Relaxed structures from a DFT study of Ag at the coincidence interface of Rh(111) with Ti-terminated TiN(111)

They can include metastable forms and reference structures, such as a clean host or a free molecule. Learned potentials proposed many of the starting structures, and made any amorphous part.

A slab (AgN39Rh96Ti52, net moment 10 μB), relaxed in r2SCAN with the first 42 atoms held:
188
Lattice="10.7495 0 0 -5.3747 9.3093 0 0 0 33.36" pbc="T T F"
N -0.822 3.368 12.535
N 2.042 4.051 12.544
N -2.903 5.515 12.544
N -0.008 6.21 12.513
N 2.861 6.926 12.535
N -2.062 8.337 12.535
N 0.837 9.066 12.544
N 9.095 0.505 12.559
N 1.25 1.18 12.559
N 4.157 1.887 12.59
N 7.029 2.67 12.59
N 4.915 4.766 12.59
N 5.756 7.637 12.559
Ti 10.742 0.004 13.714
Ti 2.906 0.68 13.732
Ti 5.868 1.401 13.734
Ti 8.7 2.19 13.732
Ti 0.792 2.842 13.739
Ti 3.639 3.526 13.734
Ti 6.594 4.394 13.734
Ti -1.244 5.057 13.727
Ti 1.609 5.716 13.727
Ti 4.495 6.453 13.732
Ti -3.324 7.202 13.739
Ti -0.388 7.858 13.727
Ti 2.509 8.586 13.739
Rh -0.04 1.537 15.825
Rh -0.008 6.21 15.833
Rh 4.056 8.519 15.825
Rh -4.039 8.576 15.825
Rh 8.003 1.464 15.874
Rh 2.625 1.646 15.874
Rh -1.332 3.81 15.857
Rh 1.386 3.95 15.861
Rh -2.662 6.133 15.861
Rh 5.472 6.212 15.874
Rh 2.733 6.264 15.857
Rh 1.253 8.548 15.861
Rh -1.425 8.557 15.857
Rh 5.28 1.582 15.988
Rh 6.731 3.795 15.988
Rh 4.089 3.945 15.988
Ag 5.363 3.109 4.38
Ti 10.74 0.004 6.495
Ti 2.885 0.722 6.493
Ti 5.781 1.433 6.526
Ti 8.673 2.151 6.493
Ti 0.823 2.872 6.5
Ti 3.708 3.586 6.526
Ti 6.608 4.304 6.526
Ti -1.253 5.018 6.502
Ti 1.646 5.73 6.502
Ti 4.54 6.449 6.494
Ti -3.317 7.16 6.5
Ti -0.42 7.884 6.502
Ti 2.467 8.601 6.5
N 4.537 0.24 7.632
N 7.439 0.96 7.632
N -0.423 1.677 7.624
N 2.471 2.386 7.633
N 8.264 3.822 7.632
N 0.404 4.539 7.629
N 3.298 5.26 7.632
N 6.19 5.976 7.632
N -1.662 6.689 7.629
N 1.233 7.404 7.629
N 4.125 8.117 7.624
N -3.726 8.837 7.624
N 5.366 3.107 7.653
Ti 9.086 0.484 8.838
Ti 1.235 1.198 8.838
Ti -0.839 3.347 8.838
Ti 2.057 4.059 8.847
Ti -2.904 5.498 8.847
Ti -0.008 6.21 8.836
Ti 2.887 6.922 8.838
Ti 5.779 7.641 8.838
Ti -2.072 8.362 8.838
Ti 0.823 9.075 8.847
Ti 4.125 1.909 8.857
Ti 7.026 2.631 8.857
Ti 4.949 4.782 8.858
N 10.741 0.004 10.094
N 2.886 0.714 10.097
N 5.782 1.44 10.107
N 8.68 2.157 10.098
N 0.824 2.865 10.092
N 3.714 3.581 10.107
N 6.603 4.302 10.107
N -1.249 5.016 10.088
N 1.646 5.733 10.088
N 4.534 6.452 10.098
N -3.322 7.162 10.092
N -0.422 7.882 10.088
N 2.473 8.604 10.092
Ti -0.412 1.68 11.341
Ti 4.117 8.126 11.341
Ti -3.729 8.825 11.341
Ti 4.551 0.237 11.361
Ti 7.446 0.971 11.36
Ti 2.477 2.375 11.36
Ti 5.367 3.107 11.388
Ti 8.26 3.836 11.361
Ti 0.412 4.539 11.351
Ti 3.289 5.248 11.361
Ti 6.177 5.976 11.36
Ti -1.665 6.682 11.351
Ti 1.229 7.41 11.351
Rh 1.329 0.796 18.114
Rh 6.672 0.759 18.148
Rh 9.39 0.765 18.114
Rh 0.009 3.123 18.119
Rh 2.682 3.153 18.148
Rh -1.328 5.418 18.137
Rh 6.751 5.411 18.149
Rh 1.34 5.462 18.137
Rh -2.689 7.74 18.119
Rh -0.032 7.752 18.137
Rh 2.659 7.769 18.119
Rh 5.386 7.762 18.114
Rh 3.984 0.775 18.155
Rh 5.368 3.108 18.191
Rh 8.081 3.075 18.154
Rh 4.04 5.473 18.155
Rh 2.666 0 20.321
Rh 5.35 0.003 20.332
Rh 8.053 0.007 20.318
Rh 10.743 0.005 20.309
Rh -1.338 2.321 20.32
Rh 1.341 2.333 20.318
Rh 4.016 2.336 20.34
Rh 6.713 2.322 20.34
Rh 8.067 4.644 20.332
Rh 0.005 4.656 20.323
Rh 2.689 4.676 20.332
Rh 5.376 4.664 20.341
Rh -1.357 6.979 20.323
Rh 1.335 6.997 20.323
Rh 4.029 7.002 20.32
Rh 6.712 6.983 20.319
Rh -0.002 1.554 22.526
Rh 2.679 1.553 22.529
Rh 5.369 1.554 22.532
Rh 8.063 1.553 22.529
Rh -1.343 3.881 22.524
Rh 1.341 3.884 22.523
Rh 4.026 3.886 22.532
Rh 6.718 3.883 22.532
Rh -2.691 6.21 22.524
Rh -0.004 6.211 22.52
Rh 2.684 6.215 22.524
Rh 5.371 6.216 22.529
Rh -4.038 8.537 22.526
Rh -1.352 8.536 22.525
Rh 1.339 8.538 22.523
Rh 4.028 8.541 22.526
Rh 1.337 0.779 24.71
Rh 4.023 0.779 24.706
Rh 6.713 0.78 24.705
Rh 9.401 0.78 24.71
Rh -0.004 3.107 24.706
Rh 2.681 3.108 24.706
Rh 5.369 3.108 24.707
Rh 8.058 3.106 24.706
Rh -1.349 5.433 24.704
Rh 1.338 5.436 24.703
Rh 4.025 5.437 24.706
Rh 6.713 5.436 24.706
Rh -2.695 7.761 24.706
Rh -0.008 7.762 24.704
Rh 2.681 7.764 24.706
Rh 5.368 7.763 24.71
Rh -0.002 0.005 26.864
Rh 2.686 0.003 26.862
Rh 5.372 0.004 26.859
Rh 8.06 0.006 26.862
Rh -1.344 2.333 26.862
Rh 1.344 2.331 26.862
Rh 4.03 2.33 26.861
Rh 6.717 2.332 26.861
Rh -2.689 4.659 26.859
Rh 0 4.659 26.858
Rh 2.686 4.66 26.859
Rh 5.372 4.659 26.861
Rh -1.346 6.985 26.858
Rh 1.341 6.987 26.858
Rh 4.028 6.987 26.862
Rh 6.716 6.985 26.862

A slab (AgN39Rh95Ti52, net moment 8.5 μB), relaxed in r2SCAN with the first 42 atoms held:
187
Lattice="10.7495 0 0 -5.3747 9.3093 0 0 0 33.36" pbc="T T F"
N -0.822 3.368 12.535
N 2.042 4.051 12.544
N -2.903 5.515 12.544
N -0.008 6.21 12.513
N 2.861 6.926 12.535
N -2.062 8.337 12.535
N 0.837 9.066 12.544
N 9.095 0.505 12.559
N 1.25 1.18 12.559
N 4.157 1.887 12.59
N 7.029 2.67 12.59
N 4.915 4.766 12.59
N 5.756 7.637 12.559
Ti 10.742 0.004 13.714
Ti 2.906 0.68 13.732
Ti 5.868 1.401 13.734
Ti 8.7 2.19 13.732
Ti 0.792 2.842 13.739
Ti 3.639 3.526 13.734
Ti 6.594 4.394 13.734
Ti -1.244 5.057 13.727
Ti 1.609 5.716 13.727
Ti 4.495 6.453 13.732
Ti -3.324 7.202 13.739
Ti -0.388 7.858 13.727
Ti 2.509 8.586 13.739
Rh -0.04 1.537 15.825
Rh -0.008 6.21 15.833
Rh 4.056 8.519 15.825
Rh -4.039 8.576 15.825
Rh 8.003 1.464 15.874
Rh 2.625 1.646 15.874
Rh -1.332 3.81 15.857
Rh 1.386 3.95 15.861
Rh -2.662 6.133 15.861
Rh 5.472 6.212 15.874
Rh 2.733 6.264 15.857
Rh 1.253 8.548 15.861
Rh -1.425 8.557 15.857
Rh 5.28 1.582 15.988
Rh 6.731 3.795 15.988
Rh 4.089 3.945 15.988
Ti 10.741 0.005 6.501
Ti 2.886 0.721 6.504
Ti 5.779 1.437 6.508
Ti 8.673 2.152 6.504
Ti 0.819 2.868 6.503
Ti 3.713 3.585 6.508
Ti 6.606 4.3 6.508
Ti -1.249 5.016 6.503
Ti 1.647 5.734 6.503
Ti 4.54 6.449 6.504
Ti -3.317 7.165 6.503
Ti -0.423 7.883 6.503
Ti 2.472 8.599 6.503
N 4.541 0.244 7.634
N 7.434 0.962 7.633
N -0.42 1.676 7.63
N 2.475 2.39 7.633
N 5.367 3.107 7.637
N 8.26 3.824 7.633
N 0.407 4.538 7.63
N 3.3 5.255 7.633
N 6.191 5.971 7.633
N -1.663 6.688 7.63
N 1.233 7.406 7.63
N 4.125 8.121 7.63
N -3.729 8.835 7.63
Ti 9.088 0.484 8.842
Ti 1.235 1.196 8.842
Ti -0.837 3.348 8.843
Ti 2.059 4.058 8.843
Ti -2.905 5.497 8.843
Ti -0.008 6.21 8.838
Ti 2.886 6.924 8.843
Ti 5.778 7.642 8.842
Ti -2.073 8.36 8.843
Ti 0.823 9.077 8.843
Ti 4.13 1.913 8.851
Ti 7.02 2.633 8.851
Ti 4.952 4.776 8.851
N 10.742 0.004 10.096
N 2.889 0.716 10.098
N 5.783 1.44 10.106
N 8.677 2.158 10.098
N 0.825 2.866 10.093
N 3.715 3.581 10.106
N 6.603 4.301 10.106
N -1.249 5.017 10.089
N 1.646 5.733 10.089
N 4.534 6.449 10.098
N -3.321 7.162 10.093
N -0.421 7.882 10.089
N 2.472 8.604 10.093
Ti -0.411 1.68 11.343
Ti 4.117 8.126 11.343
Ti -3.729 8.825 11.343
Ti 4.551 0.238 11.36
Ti 7.446 0.971 11.36
Ti 2.477 2.375 11.359
Ti 5.367 3.107 11.387
Ti 8.26 3.836 11.36
Ti 0.413 4.539 11.352
Ti 3.289 5.249 11.361
Ti 6.177 5.977 11.359
Ti -1.665 6.681 11.351
Ti 1.229 7.411 11.352
Rh 1.328 0.795 18.113
Rh 6.672 0.759 18.148
Rh 9.39 0.765 18.113
Rh 0.009 3.123 18.12
Rh 2.682 3.153 18.148
Rh -1.328 5.418 18.138
Rh 6.75 5.411 18.147
Rh 1.34 5.462 18.149
Rh -2.69 7.741 18.119
Rh -0.032 7.752 18.138
Rh 2.659 7.768 18.119
Rh 5.386 7.762 18.114
Rh 3.983 0.775 18.154
Rh 5.369 3.107 18.19
Rh 8.08 3.075 18.154
Rh 4.04 5.473 18.156
Rh 2.666 0 20.319
Rh 5.349 0.005 20.33
Rh 8.053 0.009 20.316
Rh 10.743 0.005 20.308
Rh 1.341 2.332 20.317
Rh 4.018 2.334 20.339
Rh 6.713 2.323 20.346
Rh 9.409 2.319 20.319
Rh 8.065 4.642 20.33
Rh 0 4.654 20.331
Rh 2.692 4.673 20.34
Rh 5.378 4.663 20.339
Rh -1.359 6.979 20.321
Rh 1.334 7 20.331
Rh 4.028 7.002 20.319
Rh 6.712 6.982 20.317
Rh -0.004 1.553 22.524
Rh 2.681 1.552 22.527
Rh 5.372 1.556 22.537
Rh 8.06 1.555 22.535
Rh -1.343 3.882 22.519
Rh 1.34 3.88 22.525
Rh 4.024 3.886 22.527
Rh 6.717 3.88 22.538
Rh -2.693 6.208 22.522
Rh -0.008 6.212 22.521
Rh 2.685 6.217 22.527
Rh 5.372 6.214 22.528
Rh -4.038 8.537 22.522
Rh -1.351 8.539 22.523
Rh 1.338 8.538 22.518
Rh 4.027 8.542 22.524
Rh 1.337 0.779 24.701
Rh 4.031 0.784 24.709
Rh 6.713 0.796 24.73
Rh 9.393 0.785 24.714
Rh -0.011 3.11 24.696
Rh 2.686 3.11 24.696
Rh 5.383 3.1 24.732
Rh 8.044 3.099 24.73
Rh -1.35 5.428 24.694
Rh 1.337 5.436 24.698
Rh 4.025 5.431 24.696
Rh 6.712 5.427 24.709
Rh -2.695 7.76 24.697
Rh -0.003 7.765 24.693
Rh 2.674 7.769 24.696
Rh 5.367 7.764 24.701
Rh 0.002 0.002 26.862
Rh 2.682 0.002 26.859
Rh -1.289 2.324 26.858
Rh 1.345 2.334 26.856
Rh 3.976 2.326 26.857
Rh -2.667 4.711 26.856
Rh -0.004 4.657 26.851
Rh 2.688 4.659 26.852
Rh 5.351 4.71 26.857
Rh -4.034 6.99 26.859
Rh -1.344 6.985 26.852
Rh 1.34 6.99 26.851
Rh 4.025 6.985 26.855
Rh -0.036 9.27 26.855
Rh 2.718 9.271 26.859
Ag 6.718 2.332 27.269

A slab (AgN39Rh95Ti52, net moment 9.5 μB), relaxed in r2SCAN with the first 42 atoms held:
187
Lattice="10.7495 0 0 -5.3747 9.3093 0 0 0 33.36" pbc="T T F"
N -0.822 3.368 12.535
N 2.042 4.051 12.544
N -2.903 5.515 12.544
N -0.008 6.21 12.513
N 2.861 6.926 12.535
N -2.062 8.337 12.535
N 0.837 9.066 12.544
N 9.095 0.505 12.559
N 1.25 1.18 12.559
N 4.157 1.887 12.59
N 7.029 2.67 12.59
N 4.915 4.766 12.59
N 5.756 7.637 12.559
Ti 10.742 0.004 13.714
Ti 2.906 0.68 13.732
Ti 5.868 1.401 13.734
Ti 8.7 2.19 13.732
Ti 0.792 2.842 13.739
Ti 3.639 3.526 13.734
Ti 6.594 4.394 13.734
Ti -1.244 5.057 13.727
Ti 1.609 5.716 13.727
Ti 4.495 6.453 13.732
Ti -3.324 7.202 13.739
Ti -0.388 7.858 13.727
Ti 2.509 8.586 13.739
Rh -0.04 1.537 15.825
Rh -0.008 6.21 15.833
Rh 4.056 8.519 15.825
Rh -4.039 8.576 15.825
Rh 8.003 1.464 15.874
Rh 2.625 1.646 15.874
Rh -1.332 3.81 15.857
Rh 1.386 3.95 15.861
Rh -2.662 6.133 15.861
Rh 5.472 6.212 15.874
Rh 2.733 6.264 15.857
Rh 1.253 8.548 15.861
Rh -1.425 8.557 15.857
Rh 5.28 1.582 15.988
Rh 6.731 3.795 15.988
Rh 4.089 3.945 15.988
Ti 10.741 0.005 6.501
Ti 2.886 0.721 6.504
Ti 5.779 1.438 6.508
Ti 8.673 2.152 6.504
Ti 0.819 2.868 6.503
Ti 3.713 3.585 6.508
Ti 6.606 4.3 6.508
Ti -1.249 5.016 6.503
Ti 1.647 5.734 6.503
Ti 4.54 6.449 6.504
Ti -3.317 7.165 6.503
Ti -0.423 7.883 6.503
Ti 2.472 8.599 6.503
N 4.54 0.244 7.633
N 7.434 0.962 7.633
N -0.42 1.676 7.63
N 2.475 2.39 7.633
N 5.367 3.107 7.637
N 8.26 3.824 7.633
N 0.407 4.538 7.63
N 3.3 5.255 7.633
N 6.191 5.971 7.633
N -1.663 6.688 7.63
N 1.233 7.406 7.63
N 4.125 8.121 7.63
N -3.729 8.835 7.63
Ti 9.088 0.484 8.842
Ti 1.235 1.196 8.842
Ti -0.837 3.348 8.843
Ti 2.059 4.058 8.843
Ti -2.905 5.497 8.843
Ti -0.008 6.211 8.838
Ti 2.886 6.924 8.843
Ti 5.778 7.642 8.842
Ti -2.073 8.36 8.843
Ti 0.823 9.077 8.843
Ti 4.13 1.913 8.851
Ti 7.02 2.633 8.851
Ti 4.952 4.776 8.851
N 10.742 0.004 10.096
N 2.889 0.716 10.098
N 5.783 1.44 10.106
N 8.677 2.158 10.098
N 0.825 2.866 10.093
N 3.715 3.581 10.106
N 6.603 4.301 10.106
N -1.249 5.017 10.089
N 1.646 5.733 10.089
N 4.534 6.449 10.098
N -3.321 7.162 10.093
N -0.421 7.882 10.089
N 2.472 8.604 10.093
Ti -0.411 1.68 11.343
Ti 4.117 8.126 11.343
Ti -3.729 8.825 11.343
Ti 4.551 0.237 11.361
Ti 7.446 0.971 11.359
Ti 2.477 2.375 11.36
Ti 5.367 3.107 11.387
Ti 8.26 3.836 11.361
Ti 0.413 4.539 11.351
Ti 3.289 5.249 11.361
Ti 6.177 5.977 11.36
Ti -1.665 6.681 11.352
Ti 1.229 7.411 11.352
Rh 1.331 0.798 18.114
Rh 6.67 0.761 18.148
Rh 9.39 0.769 18.119
Rh 0.01 3.124 18.116
Rh 2.682 3.154 18.148
Rh -1.328 5.419 18.139
Rh 6.751 5.41 18.146
Rh 1.34 5.462 18.135
Rh -2.688 7.742 18.117
Rh -0.033 7.753 18.134
Rh 2.657 7.769 18.123
Rh 5.388 7.761 18.118
Rh 3.984 0.776 18.155
Rh 5.368 3.108 18.191
Rh 8.08 3.076 18.152
Rh 4.04 5.471 18.155
Rh 2.666 0.003 20.322
Rh 5.348 0.006 20.333
Rh 8.053 0.008 20.315
Rh 10.743 0.005 20.306
Rh -1.338 2.317 20.317
Rh 1.344 2.334 20.32
Rh 4.017 2.337 20.343
Rh 6.711 2.323 20.342
Rh 8.066 4.644 20.331
Rh 0.005 4.656 20.322
Rh 2.691 4.675 20.333
Rh 5.375 4.663 20.342
Rh -1.358 6.98 20.322
Rh 1.339 7 20.319
Rh 4.028 7.004 20.317
Rh 6.707 6.987 20.315
Rh 8.061 1.55 22.529
Rh 0.001 1.55 22.527
Rh 2.681 1.555 22.532
Rh 5.367 1.556 22.535
Rh -1.343 3.849 22.491
Rh 1.331 3.89 22.533
Rh 4.026 3.884 22.535
Rh 6.727 3.889 22.541
Rh -2.719 6.226 22.49
Rh 0.024 6.228 22.487
Rh 2.688 6.216 22.525
Rh 5.366 6.217 22.53
Rh -4.04 8.542 22.526
Rh -1.352 8.526 22.534
Rh 1.341 8.543 22.524
Rh 4.028 8.541 22.525
Rh 1.339 0.782 24.717
Rh 4.023 0.784 24.716
Rh 6.711 0.782 24.713
Rh 9.401 0.775 24.71
Rh 0.015 3.075 24.722
Rh 2.683 3.107 24.716
Rh 5.366 3.108 24.718
Rh 8.04 3.074 24.721
Ag -1.349 5.435 24.691
Rh 1.376 5.438 24.719
Rh 4.025 5.436 24.713
Rh 6.674 5.438 24.721
Rh -2.714 7.795 24.721
Rh 0.012 7.796 24.719
Rh 2.686 7.768 24.706
Rh 5.363 7.768 24.709
Rh 2.683 0.005 26.878
Rh 5.375 0.008 26.876
Rh 8.063 0.006 26.869
Rh 10.744 0.003 26.871
Rh -1.343 2.34 26.864
Rh 1.345 2.33 26.879
Rh 4.03 2.332 26.875
Rh 6.717 2.33 26.877
Rh 0.026 4.645 26.897
Rh 8.035 4.644 26.898
Rh 2.689 4.662 26.876
Rh 5.369 4.662 26.878
Rh -4.028 6.983 26.865
Rh -1.346 7.017 26.897
Rh 1.336 6.985 26.86
Rh 4.029 6.992 26.869
